Computed values

Crystal  Symmetry  Case  Theory  Remark  Result
Al1 B4 P2 Sb3  Fmm2, #42  -  rev-vdW-DF2  -  cell volume per atom 20 A^3/atom
Ag2 In1 Sb1 Se4  Ama2, #40  -  WC  doubtful: the gap is so narrow that the bands may be crossed or inverted  calculated smallest direct gap 0.417 eV
S6 Se4 Ti4 V1  P3m1, #156  -  HSE06  -  total magnetic moment per atom 0.1 Bohr magnetons per atom
Ag2 Ca2 S1 Se4 Zr1  Cm, #8  -  r²SCAN  -  E_form -1.4 eV per atom
ordered NiBr0.5Cl1.5  P-1, #2  P-1 site ordering, fraction of unlike pairs = 50%  r2SCAN+rVV10  doubtful: the gap is so narrow that the bands may be inverted  orientationally averaged effective hole mass (harmonic average) 3.310 m₀
La2 Ni1 O6 V1  R-3, #148  -  PET-OMat-S (machine-learned potential)  not the ground state  cell volume per atom 12 A^3/atom
Mg6 Pt1 Rh2  P-3m1, #164  biaxial ε∥ = +1%, (0001) plane  LDA  -  density of states within about 0.2 eV of the Fermi energy 0.306 states/eV per atom
TlOBr  Pmmn  -  HSE06+D3(BJ)  -  cell volume per atom 22 A^3/atom
Sb2 Te1 Y3  P-3m1, #164  -  HSE06  -  E_form -1.5 eV per atom
Sc1 Se1 Te1  P-1, #2  -  r²SCAN  -  mass density 5.207 g/cc; mean NN distance 2.709 Å; lattice parameter along the a axis 4.125 Å; b-axis lattice constant 5.811 Å; c lattice constant 7.407 Å; average nearest-neighbor distance at the 4-coordinate Te site 2.978 Å
VHfCN  R3m  -0.75% uniaxial strain along [1-100]  r²SCAN  -  cell volume per atom 10 A^3/atom
Cd3 S1 Se5 Zn3  P3m1, #156  -  PET-OMat-S+D3(BJ) (machine-learned potential)  -  softest optical mode frequency at q = 0 (negative if unstable) 22.92 cm-1
Ag1 Bi1 Ca1  P6_3mc, #186  at 4 GPa  r²SCAN  doubtful: the gap is so narrow that the bands may be crossed or inverted  calculated smallest direct gap 0.189 eV
Hf3 Pd1 Sb2 Zr3  P-62m, #189  biaxial ε∥ = +3%, (0001) plane  GGA-PBEsol  -  cell volume per atom 22 A^3/atom
ordered CdS0.25Se0.5Te0.25  P-4m2, #115  [001] axis strained uniaxially by -1%  mBEEF  -  calculated smallest direct gap 1.117 eV
Ba4 Cl10 Sn1  I4/m, #87  -  M06-SX  -  calculated bandgap 5.4 eV
B3 Ga1 N4  Imm2, #44  at 4 GPa  r2SCAN+D3(BJ)  -  longest B–X distance (X = first-shell neighbor) 1.578 Å; relative volume change -8.292 %
C10H5ClF2As2OS  P-1, #2  -  rVV10  doubtful  average electron effective mass 6.23 m₀
Ge4 V1 W1  C2/m, #12  biaxial ε∥ = -1.6%, (100) plane  vdW-DF2  -  cell volume per atom 16 A^3/atom
nickel oxide  R-3m, #166  -  HSE06  -  average electron effective mass 0.98 m₀
Cu1 P1 Pt1 Te2  Cmc2_1, #36  biaxial ε∥ = +1%, (100) plane  r²SCAN  -  cell volume per atom 22 A^3/atom
Ag2 Hf1 Se3  C2/m, #12  -  TASK  -  calculated smallest direct gap 1.524 eV
F7 K1 Mn2  Cmmm, #65  -  HSE06  doubtful: it includes the strain energy of another functional's geometry  E_form -2.7 eV per atom
Hf1 Pt1 Se6 Sn1  P3m1, #156  -  HSE03  -  calculated smallest direct gap 1.502 eV